Computed values

According to PET-OMat-S+D3(BJ) (machine-learned potential), SrMgAsI in R-3m (remark: without LO-TO splitting) has a highest phonon wavenumber at q = 0 (without LO–TO splitting) of 293 1/cm.